{"compound": "monoclinic zirconia", "space_group": "No. 14", "system": "nearest-neighbor Nb_Zr–O_i pair, lowest-energy structure taken separately for each charge", "method": "DFT-HSE06", "remark": "the supercell may bias an open shell's anisotropy; not checked against measurements", "lowest eigenvalue of the elastic dipole tensor in charge state -2, with the Fermi level at the VBM (positive for lattice expansion) [eV]": -5.0, "P2 (principal elastic dipole components ordered P1 ≤ P2 ≤ P3, positive = expansive), q = -2, EF = E_VBM [eV]": -0.1, "maximum principal elastic dipole, charge -2, EF − E_VBM = 0 (positive for expansion) [eV]": 4.0}
{"compound": "zinc-blende ZnS", "space_group": "No. 216", "system": "Ag_Zn center, μ_tot(q = +1) = 2 μB, μ_tot(q = 0) = 1 μB", "method": "DFT-r2SCAN", "remark": "one charge would lose its carrier to a band; depends on the cell's size; such energies were too low in their lab check", "vertical optical emission energy, conduction band to defect, charge +1 before capture [eV]": 2.61, "vertical photoionization energy for hole emission from charge state +1 [eV]": 0.10}